Crystal, Symmetry, System, Theory, Remark, Result
interstitial C atom at the asymmetrical (3 -4 0)/(2 -11 10) boundary of a Σ75 (52.2°) bicrystal of CsCl-type NiAl, -, "site at rank 98 of 108 in descending stability according to a machine-learned interatomic potential, solute atoms per area 0.81 nm⁻²", DFT (r2SCAN), may depend on the cell's size, d_min(C-Ni) 1.77 Å; volume of the Voronoi polyhedron around the C solute 7.7 Å^3
Ni, Fm-3m, "interstitial C atom (C_i), ferromagnetic phase, C at its ground-state site, 6 Ni in its first shell", RPBE, -, shortest C-Ni interatomic distance 1.86 Å; distance from C to the nearest ideal Ni lattice site 1.78 Å